Simulation summary

a-InGaZnO4 cooled at a rate of 3 × 10¹² K/s, In atom (bonded to 5 O at 2.09 to 2.31 Å), defect-free, quenched sample 5
functional: LAK on r2SCAN geometries
remark: such values missed their lab check, which had only other elements; a learned potential made the glass
C_Q (e²qQ/h) of ¹¹⁵In: -142 MHz

bare Si0.5Ge0.5(100), with buckled dimers (p(2×2)), reaction PH2(tBu) → PH(tBu)* + H* (PH2(tBu) = (tert-butyl)phosphine), 1.22 nm² cell
functional: rev-vdW-DF2//r2SCAN+rVV10
remark: not checked against measurements; one random arrangement of the alloy
ΔE_r for forming the adsorbed products from the non-interacting reactants: -1.64 eV

N2H4 adsorbed on α-quartz SiO2(0001) with 9.7 geminal silanols per nm², coverage 0.70 per nm², intact
functional: HSE06-D3//r2SCAN+rVV10
remark: the same calculation in r2SCAN+rVV10 missed its lab check
E_ad (negative values indicate attraction to the surface): -0.69 eV

bare Cu(111), trichloro(propyl)silane adsorbed, 0.88 nm² cell
functional: transition-state theory on r2SCAN+rVV10
Arrhenius activation energy of molecular desorption at 250 °C: 0.67 eV
log10(A_des / s⁻¹) for molecular desorption at 250 °C: 17.1
log10 of the first-order rate constant for molecular desorption in s⁻¹ at 150 °C: 9.1
log10 of the first-order rate constant for molecular desorption in s⁻¹ at 250 °C: 10.7
log10 of the first-order rate constant for molecular desorption in s⁻¹ at 350 °C: 11.7
log10 of the first-order rate constant for molecular desorption in s⁻¹ at 450 °C: 12.4

AlMe2(OiPr) adsorbed on Si(100)-(2×1), with one Cl on each dimer atom, coverage 0.85 per nm², intact
functional: rev-vdW-DF2//r2SCAN+rVV10
remark: not checked against measurements; counts from the monomer, though the vapour can be largely dimers; at best metastable, as a reacted form is lower in r2SCAN+rVV10
E_ad (negative values indicate attraction to the surface): -0.42 eV

CHCHCHCCH surface species on a RuAl(100) slab with aluminum termination
functional: RPBE//rev-vdW-DF2
remark: the same calculation in rev-vdW-DF2 missed its lab check
energy of formation from CH4(g) and H2(g): 7.53 eV

amorphous Ir45Ta55 with one Ir atom replaced by Ru, mean over sites
functional: r²SCAN
remark: not checked against measurements; a learned potential made the glass; only 2 sites gave a value
formation energy of the substitutional atom, bulk Ru and Ir references: 0.54 eV

Ga-site-doped GaN (P63mc, [Cd]/([Cd]+[Ga]) = 2.78%, N_Cd = 1.2×10²¹ cm⁻³), periodic array of neutral dopants, at the undoped r2SCAN lattice, no spin-orbit coupling
functional: LAK on r2SCAN geometries
remark: not checked against measurements; its carriers are neither clearly free nor bound; the valence band edge is ill-defined
computed mean energy of the minority-spin in-gap impurity band above the valence band maximum: 0.18 eV
computed bottom of the in-gap minority-spin impurity band, measured from the valence band maximum: 0.09 eV
computed in-gap impurity band (IB) upper edge for minority spin (VBM = 0): 0.31 eV
minority-spin (↓) in-gap IB filling: 17 %
dopant (Cd) contribution to the spin-minority defect band in the gap: 11 %
in-gap IB weight on the NN atoms of Cd (minority spin, ↓): 42 %